Task: estimate the GGA-PBE result for RuCo5Ni (space group Cm) (+2.4% uniaxial strain along [010], other dimensions held).
Answer: magnetic moment per atom 1.28 μ_B/atom

Q: What does GGA-PBE give for GaV$_{9}$Ge$_{2}$ (space group Pmmm)?
A: The magnetic moment per atom is 0.15 μ_B/atom.

Task: estimate the GGA-PBE result for TiFe$_{2}$BaO$_{6}$ (space group R3).
Answer: magnetic moment per atom 0.00 μ_B/atom

Q: What does WC give for IrCo3 (space group P-6m2)?
A: The magnetic moment per atom is 1.21 μ_B/atom.

Task: estimate the DFT-LDA result for VFe2Co (space group P4/mmm) (+1.5% uniaxial strain along [100], other dimensions held) (remark: doubtful).
Answer: magnetic moment per atom 1.08 μ_B/atom

Task: estimate the GGA-PBEsol result for PbFe2O4 (space group Ama2) (remark: not the ground state).
Answer: magnetic moment per atom 1.41 μ_B/atom

Task: estimate the GGA-PBE result for MoZrSr$_{3}$O$_{7}$ (space group I4mm) (remark: doubtful).
Answer: magnetic moment per atom 0.11 μ_B/atom

Q: What does DFT-LDA give for Cr$_{2}$SeTe (space group Pmn2$_{1}$) (+0.8% uniaxial strain along [100])?
A: The magnetic moment per atom is 0.00 μ_B/atom.

Q: What does r²SCAN give for YCuMn3O8 (space group P3m1)?
A: The magnetic moment per atom is 0.69 μ_B/atom.

Q: What does HSE give for Ru$_{2}$LaKO$_{6}$ (space group Imm2) (remark: doubtful: a missing or small moment may come from starting with too little spin, or none)?
A: The magnetic moment per atom is 0.00 μ_B/atom.

Q: What does r²SCAN give for NiLiF$_{4}$ (space group Cmmm)?
A: The magnetic moment per atom is 0.17 μ_B/atom.

Q: What does AM05 give for Ag$_{3}$Co$_{3}$Fe$_{2}$ (space group P4mm) (+2.4% uniaxial strain along [100])?
A: The magnetic moment per atom is 1.34 μ_B/atom.